Calculated properties

formula; space group; case; functional; remark; formation energy E_f [eV]
ScAuSi; P-6m2; point defect Va(Sc)^{×} (site 2 of 2), supercell size: 24 atoms, reference: pure elements; r2SCAN; -; 2.8
Sr4MoVO8; Cmmm; point defect Va(Sr)^{×} (site 2 of 2), supercell size: 28 atoms, reference: pure elements; PBEsol; doubtful; 3.6